Computed values

| crystal | case | method | remark | log10 of the uptake rate on NiAl(110) over that on SiO2 (400 °C) | log10 of the uptake rate on NiAl(110) over that on SiO2 (550 °C) |
|---|---|---|---|---|---|
| bare NiAl(110) versus amorphous SiO₂ with 4.1 OH per nm² | initial uptake of MoCl5 after the inhibitor aniline (100 Pa; a full layer wherever it stays), P_prec = 10 Pa | transition-state theory on r²SCAN+rVV10 (no better than guessing on published processes) | this method missed its lab check on sticking probabilities; first steps on ideal surfaces, not a film's selectivity; one patch of a glass that a learned potential made; the slab has a lower form; this approach missed its lab check on selectivity | 1.8 | 2.2 |